DFT results

Al1 Cu1 Ir1 Zr1(110) [F$\bar{4}$3m], 6.6 Å film
functional: PET-OMat-S (machine-learned potential)
specific surface energy: 1.49 J/m²

Mn4FePtNi4 [P4/m], (110) surface, 18.8 Å film
functional: r²SCAN
specific surface energy: 1.93 J/m²

Br1 Cl2 Cs1 Pb1(100) [P4/mbm], 7.7 Å film
functional: PBEsol
specific surface energy: 0.12 J/m²

Bi2 O4 Zn1(010) [C2/m], 6.8 Å film
functional: PBEsol
specific surface energy: 0.60 J/m²

MgRh2Zn3 [P21/m], (010) surface, 4.0 Å film
functional: SevenNet-0 (machine-learned potential)
specific surface energy: 1.32 J/m²

Ga3NPSb [Cm], (010) surface, 7.5 Å film
functional: GAM
remark: doubtful: it includes the strain energy of another functional's geometry
specific surface energy: 0.26 J/m²

Cd1 Se2 Te2 Zn3(11$\bar{2}$0) [R3m], 10.5 Å film
functional: Stillinger-Weber (force field)
specific surface energy: 0.76 J/m²

Cr2 Mn1 O8 Te1(010) [Cmmm], 9.6 Å film
functional: r2SCAN+rVV10
remark: not the ground state
specific surface energy: 1.12 J/m²

Ag7 Au3(100) [C2/m], 7.9 Å film
functional: PET-OMAD-S (machine-learned potential)
specific surface energy: 1.23 J/m²

diyttrium carbide electride(11$\bar{2}$0), 5.3 Å film
functional: r²SCAN
specific surface energy: 1.50 J/m²

B1 C3 Sc3(110) [P4/mmm], 11.7 Å film
functional: r2SCAN+rVV10
specific surface energy: 1.46 J/m²

Ca2Ni2GaC [Immm], (100) surface, 8.0 Å film
functional: MACE-MPA-0 (machine-learned potential)
specific surface energy: 1.09 J/m²

Ca1 Cu2 Ge1(10$\bar{1}$0) [P6$_3$/mmc], 3.6 Å film
functional: r2SCAN+SOC
remark: doubtful: it includes the strain energy of another functional's geometry
specific surface energy: 1.34 J/m²

Cu1 Mg1 Se4 Zn2(100) [I$\bar{4}$2m], 8.4 Å film
functional: PBEsol
specific surface energy: 0.82 J/m²

Ir3 Rh1(111) [Pm$\bar{3}$m], 17.6 Å film
functional: MS1
remark: doubtful: it includes the strain energy of another functional's geometry
specific surface energy: 2.61 J/m²

Be1 S5 Zn4(100) [I$\bar{4}$m2], 7.4 Å film
functional: sX-LDA
remark: doubtful: it includes the strain energy of another functional's geometry
specific surface energy: 0.64 J/m²

As1 Ga3 In2 P4(010) [Cm], 6.0 Å film
functional: HSE06
specific surface energy: 0.75 J/m²

Ru1 Ta4(100) [I4/m], 7.2 Å film
functional: r2SCAN+D3(BJ)
specific surface energy: 3.42 J/m²

Bi1 Ni1 Te1(11$\bar{2}$0) [P3m1], 4.0 Å film
functional: r²SCAN
specific surface energy: 0.47 J/m²

Co2 Fe1 Pt1(110) [P4mm], 7.4 Å film
functional: PBEsol
specific surface energy: 2.63 J/m²

As2 Ca1 Cu2(100) [P4/nmm], 4.1 Å film
functional: HSE06
remark: doubtful: it includes the strain energy of another functional's geometry
specific surface energy: 0.72 J/m²

Cu1 Ga2 Ru1(110) [P4/mmm], 8.8 Å film
functional: TM
remark: doubtful: it includes the strain energy of another functional's geometry
specific surface energy: 1.61 J/m²

Mg2Cd3STe4 [R3m], (11-20) surface, 4.5 Å film
functional: TM
remark: doubtful: it includes the strain energy of another functional's geometry
specific surface energy: 0.29 J/m²

Co1 Ga1 Ir1 Sc1(110) [F$\bar{4}$3m], 6.4 Å film
functional: PET-OMat-S (machine-learned potential)
specific surface energy: 1.60 J/m²